Q: What does rev-vdW-DF2//r2SCAN+rVV10 give for the etch step *OH + *OH → *O + H2O(g) (H2O forming from OH and a neighbouring OH; once the site has reacted with 2 HBr) on pristine monoclinic HfO$_2$(001) (1.06 nm² supercell) (remark: not checked against measurements; the product is barely a minimum; the surface is metastable, as it has a lower form)?
A: The E$_{des}$ of the gaseous product is 0.39 eV.

Q: What does ωB97M-V//r2SCAN+rVV10 with a CCSD(T) cluster correction give for the etch step (*O)3SiF + HF(g) + H2O(g) → (*O)2SiF2 + *OH + H2O(g) (HF breaking the Si-O back bond, with H2O as the proton's relay) on α-quartz SiO2(10-10) with 7.6 vicinal silanols per nm² (1.31 nm² supercell) (remark: not checked against measurements; a better way to the gas may need less; the reference surface relaxed to a lower form)?
A: The E$_{des}$ of the gaseous product is 0.46 eV.

Q: What does r2SCAN+rVV10 give for the etch step (*Si)GeCl3 + Cl(g) → *Si• + GeCl4(g) (Cl• breaking the last Ge-Si back bond, from the Ge side) on Si(111) with every top Si atom bearing a single H (1.15 nm² supercell) (remark: not checked against measurements; its electronic state is in doubt)?
A: The E$_{des}$ of the gaseous product is 0.33 eV.

Task: estimate the rev-vdW-DF2//r2SCAN+rVV10 result for the reaction N-H* + HfCp(NMe2)3 → N-Hf(C5H5)(NMe2)2* + HNMe2 (first ligand exchange) on β-Si3N4(0001) with 6.0 NH2 and 6.0 NH per nm² (1.50 nm² cell) (remark: not checked against measurements; includes a rearrangement after desorption).
Answer: product desorption energy -0.56 eV

Q: What does rev-vdW-DF2//r2SCAN+rVV10 give for the etch step *MoOCl2 + *Cl → MoOCl3(g) (the Mo is an adatom, and takes Cl from the terrace) on Cl-covered Mo(110) (5.4 Cl atoms per nm² on the terrace) (1.12 nm² supercell) (remark: not checked against measurements; a structure isn't fully relaxed; the open-shell product is less sure)?
A: The E$_{des}$ of the gaseous product is 4.42 eV.

Q: What does HSE06-D3(BJ)//r2SCAN+rVV10 give for the reaction H* + H* → H2(g) (recombinative desorption; both atoms leave one Ge atom) with both atoms from the first of two neighbouring top atoms that aren't dimerised (GeH-H and GeH-H) on H-terminated Ge(001)-(2×1) (2.56 nm² supercell) (remark: not checked against measurements; includes a rearrangement after desorption)?
A: The product desorption energy is -0.05 eV.

Task: estimate the RPBE//r2SCAN+rVV10 result for the etch step *In + *OH + HI(g) → *In-I + H2O(g) (HI turning OH into H2O, with its I going to In) on amorphous InGaZnO$_4$ surface bearing 6.9 OH per square nanometre (1.16 nm² supercell) (remark: not checked against measurements; a better way to the gas may need less; one patch of a glass that a learned potential made; the surface is metastable, as it has a lower form).
Answer: E$_{des}$ of the gaseous product 0.14 eV

Q: What does r2SCAN+rVV10 give for the reaction O-H* + (O)2MoCl3* → (O)3MoCl2* + HCl (later ligand exchange; following O-H* + MoCl5 → O-MoCl4* + HCl and then O-H* + O-MoCl4* → (O)2MoCl3* + HCl; the grafted Mo is bonded to two O and one OH of the surface) on hydroxylated α-Al$_2$O$_3$(0001) surface (15.3 bridging OH nm⁻²) (1.37 nm² supercell) (remark: not checked against measurements)?
A: The product desorption energy is 0.48 eV.

Q: What does HSE06-D3(BJ)//r2SCAN+rVV10 give for the reaction SiH4(g) + Cl* → H* + SiH3Cl(g) (exchange with a surface group; the two bonds swap partners) at a surface Ge atom next to Ge on Cl-terminated Si(001)-(2×1) (2.36 nm² supercell) (remark: not checked against measurements; includes a rearrangement after desorption; other bonds change too)?
A: The product desorption energy is -0.02 eV.

Q: What does HSE06-D3(BJ)//r2SCAN+rVV10 give for the reaction SiH2Cl* + H* → SiH2* + HCl(g) (elimination from an adsorbed fragment; the group's Cl leaves with the other site's H, and its Si atom bonds to that site) at an atom of a step's edge and a top atom bonded to it (C-SiH2Cl and Si-H) on 4H-polytype SiC, (0001) surface with bilayer steps, remaining dangling bonds terminated by H (2.62 nm² supercell) (remark: not checked against measurements)?
A: The product desorption energy is 0.28 eV.

Q: What does rev-vdW-DF2//r2SCAN+rVV10 give for the etch step *Al + *F → AlF(g) (the Al is an adatom, and takes F from the terrace) on NiAl(110) at a terrace F density of 1.1 per nm² (0.92 nm² supercell) (remark: not checked against measurements)?
A: The E$_{des}$ of the gaseous product is 2.14 eV.

Q: What does ωB97M-V//r2SCAN+rVV10 give for the etch step *Ga + *AsH + HF(g) + HF(g) → *Ga-F + *AsH-H + HF(g) (HF splitting its H-F bond over Ga and AsH, with a second HF as the proton's relay) on GaAs(110), with one OH on each top Ga and one H on each top As (1.35 nm² supercell) (remark: not checked against measurements; a better way to the gas may need less; the surface is metastable, as it has a lower form)?
A: The E$_{des}$ of the gaseous product is 0.47 eV.